Computed values

[DFT (r2SCAN)] Ir4BaB4 [P42/n]: absorption cross section per particle volume (C_abs/V) for a small sphere immersed in water, 400 to 700 nm = 12 μm²/μm³, absorption cross section per particle volume (C_abs/V) for a small sphere immersed in water, 700 to 1350 nm = 4.9 μm²/μm³